Within r2SCAN, a neutral Sb vacancy in Ca2MnSbO6 in C2/m (40-atom cell) (remark: not the ground state) is found to have a computed maximum bandgap in the neighbourhood of the Fermi energy of 0.543 eV and a computed HOMO-LUMO gap of 0.000 eV.